Simulation summary

[CCSD(T)//ωB97X-D3(BJ)] the gas-phase dissociative ionization e⁻ + RuH2(CO) → RuH(CO) + H⁺ + 2 e⁻ (remark: not checked against measurements): thermochemical threshold Eth(0 K) = 16.57 eV
[ωB97M-V//ωB97X-D3(BJ)] polar dissociation of an isolated GeOCl2 molecule to GeOCl⁺ and Cl⁻ by electron impact (remark: not checked against measurements): thermochemical threshold Eth(0 K) = 9.21 eV
[ωB97M-V//ωB97X-D3(BJ)] gas-phase reaction e + SiClI → SiCl + I⁺ + 2e (remark: not checked against measurements): thermochemical threshold Eth(0 K) = 13.24 eV
[r²SCAN-D4//ωB97X-D3(BJ)] electron-induced heterolysis ZrCl2(NH2) → ZrCl2⁺ + NH2⁻ in the gas phase (remark: not checked against measurements): thermochemical threshold Eth(0 K) = 11.09 eV
[r²SCAN-D4//ωB97X-D3(BJ)] the gas-phase dissociative ionization e⁻ + MoBr5 → MoBr4 + Br⁺ + 2 e⁻ (remark: not checked against measurements): thermochemical threshold Eth(0 K) = 13.23 eV
[ωB97M-V//ωB97X-D3(BJ)] gas-phase dissociative electron attachment e⁻ + ScHEt2 → ScEt2 + H⁻ (remark: not checked against measurements): thermochemical threshold Eth(0 K) = 2.53 eV
[PBE0-D3(BJ)//ωB97X-D3(BJ)] the gas-phase dissociative ionization e⁻ + SnMeEt → SnMe + C2H5⁺ + 2 e⁻ (remark: not checked against measurements): thermochemical threshold Eth(0 K) = 10.25 eV
[ωB97M-V//ωB97X-D3(BJ)] gas-phase dissociative ionization e⁻ + InF3(thf) → InF3⁺ + THF + 2 e⁻, thf: tetrahydrofuran (remark: not checked against measurements): thermochemical threshold Eth(0 K) = 14.28 eV
[PBE0-D3(BJ)//ωB97X-D3(BJ)] F⁻ production by DEA to gas-phase BrF2 with BrF as the neutral fragment (remark: not checked against measurements): thermochemical threshold Eth(0 K) = -1.79 eV
[r²SCAN-D4//ωB97X-D3(BJ)] gas-phase reaction e + ZrCl3I → ZrCl2I + Cl⁺ + 2e (remark: not checked against measurements): thermochemical threshold Eth(0 K) = 17.96 eV
[PBE0-D3(BJ)//ωB97X-D3(BJ)] the gas-phase ion-pair formation e⁻ + ScCl2(NEtMe) → ScCl2⁻ + NEtMe⁺ (rearranged) + e⁻ (remark: not checked against measurements): thermochemical threshold Eth(0 K) = 7.62 eV
[PBE0-D3(BJ)//ωB97X-D3(BJ)] gas-phase reaction e + TaF2Cl2 → TaFCl2 + F⁺ + 2e (remark: not checked against measurements; a ground state's spin is unsure): thermochemical threshold Eth(0 K) = 23.23 eV
[ωB97M-V//ωB97X-D3(BJ)] dissociative attachment of a free electron to BaF2 (gas phase, products BaF⁻ and F) (remark: not checked against measurements): thermochemical threshold Eth(0 K) = 5.32 eV
[B2GP-PLYP-D3(BJ)//ωB97X-D3(BJ)] the gas-phase dissociative electron attachment e⁻ + Si(SH)2 → Si(SH) + SH⁻ (remark: not checked against measurements): thermochemical threshold Eth(0 K) = 1.33 eV
[r²SCAN-D4//ωB97X-D3(BJ)] the gas-phase dissociative ionization e⁻ + LaCl2(NEtMe) → LaCl2 + NEtMe⁺ (rearranged) + 2 e⁻ (remark: not checked against measurements): thermochemical threshold Eth(0 K) = 8.91 eV
[ωB97M-V//ωB97X-D3(BJ)] electron-induced heterolysis TaO(NH2) → TaO⁺ + NH2⁻ in the gas phase (remark: not checked against measurements; spin-contaminated): thermochemical threshold Eth(0 K) = 11.44 eV
[r²SCAN-D4//ωB97X-D3(BJ)] gas-phase dissociative electron attachment e⁻ + AlMeI → AlMe + I⁻ (remark: not checked against measurements): thermochemical threshold Eth(0 K) = -0.50 eV
[ωB97M-V//ωB97X-D3(BJ)] gas-phase ion-pair formation e⁻ + GaCpCl2 → GaCl2⁻ + Cp⁺ + e⁻ (remark: not checked against measurements): thermochemical threshold Eth(0 K) = 7.79 eV
[B2GP-PLYP-D3(BJ)//ωB97X-D3(BJ)] gas-phase ion-pair formation e⁻ + c-C4F7 → C4F6⁺ (SMILES FC1(F)[C]C(F)(F)C1(F)F) (rearranged) + F⁻ + e⁻, parent molecule: heptafluorocyclobutyl radical (remark: not checked against measurements): thermochemical threshold Eth(0 K) = 8.63 eV
[B2GP-PLYP-D3(BJ)//ωB97X-D3(BJ)] gas-phase dissociative electron attachment e⁻ + SnH3(OSiMe3) → SnH2(OSiMe3)⁻ + H (remark: not checked against measurements): thermochemical threshold Eth(0 K) = 0.76 eV
[B2GP-PLYP-D3(BJ)//ωB97X-D3(BJ)] gas-phase dissociative electron attachment e⁻ + SiEt(OMe)2 → SiEt(OMe) + OCH3⁻ (remark: not checked against measurements): thermochemical threshold Eth(0 K) = 1.90 eV
[ωB97M-V//ωB97X-D3(BJ)] the gas-phase dissociative ionization e⁻ + SiF3(Me-amd) → SiF2(Me-amd) + F⁺ + 2 e⁻, Me-amd: N,N'-dimethylacetamidinato (remark: not checked against measurements): thermochemical threshold Eth(0 K) = 24.39 eV
[B2GP-PLYP-D3(BJ)//ωB97X-D3(BJ)] gas-phase dissociative ionization e⁻ + TiCl3(OPh) → TiCl2(OPh) + Cl⁺ + 2 e⁻ (remark: not checked against measurements): thermochemical threshold Eth(0 K) = 17.01 eV
[ωB97M-V//ωB97X-D3(BJ)] the gas-phase dissociative ionization e⁻ + LaMe3 → LaMe2⁺ + CH3 + 2 e⁻ (remark: not checked against measurements): thermochemical threshold Eth(0 K) = 7.93 eV
[B2GP-PLYP-D3(BJ)//ωB97X-D3(BJ)] gas-phase dissociative electron attachment e⁻ + MoMeCl4 → MoCl4 + CH3⁻ (remark: not checked against measurements): thermochemical threshold Eth(0 K) = 1.12 eV
[PBE0-D3(BJ)//ωB97X-D3(BJ)] polar dissociation of an isolated TaOBr molecule to TaO⁺ and Br⁻ by electron impact (remark: not checked against measurements; a ground state's spin is unsure): thermochemical threshold Eth(0 K) = 8.44 eV
[ωB97M-V//ωB97X-D3(BJ)] gas-phase dissociative ionization e⁻ + InH(NEtMe) → In(NEtMe)⁺ + H + 2 e⁻ (remark: not checked against measurements): thermochemical threshold Eth(0 K) = 7.90 eV
[PBE0-D3(BJ)//ωB97X-D3(BJ)] dissociative attachment of a free electron to TeHBr (gas phase, products TeBr⁻ and H) (remark: not checked against measurements): thermochemical threshold Eth(0 K) = 0.20 eV
[PBE0-D3(BJ)//ωB97X-D3(BJ)] the gas-phase dissociative electron attachment e⁻ + ZnMe(SH) → ZnMe + SH⁻ (remark: not checked against measurements): thermochemical threshold Eth(0 K) = 1.46 eV
[ωB97M-V//ωB97X-D3(BJ)] gas-phase EI fragmentation SiFCl3 + e⁻ → [SiCl3]⁺ + F + 2e⁻ (remark: not checked against measurements): thermochemical threshold Eth(0 K) = 14.39 eV
[r²SCAN-D4//ωB97X-D3(BJ)] dissociative attachment of a free electron to SO2Br2 (gas phase, products SO2Br⁻ and Br) (remark: not checked against measurements): thermochemical threshold Eth(0 K) = -2.12 eV
[PBE0-D3(BJ)//ωB97X-D3(BJ)] dissociative attachment of a free electron to SeHBr (gas phase, products SeBr⁻ and H) (remark: not checked against measurements): thermochemical threshold Eth(0 K) = 0.54 eV